## Co1 La2 Ru3 (No. 166)
DFT (r2SCAN) results
density of electronic states g(E) within roughly 0.4 eV on either side of the Fermi level: 0.929 states/eV per atom
near-EF spin polarization: -19.42 %
largest on-site spin moment: 1.515 μB

## Ca1 I3 Tl1 (No. 11), 2D sheet, 2 layers
rVV10 results
remark: doubtful
electron effective mass: 1.19 mₑ

## Co5 Ni1 Rh2(11-20) surface (No. 160), 3.8 Å film
DFT (r2SCAN) results
remark: doubtful: it includes the strain energy of another functional's geometry
E_surf: 2.40 J m⁻²

## Mg1 Pb3 Sn2 Te6 (No. 2), S replacing Te (S_Te) (next to 3 Pb and 3 Sn), 1 in 18
GAM results
remark: doubtful: it includes the strain energy of another functional's geometry
energy of substitution: -0.26 eV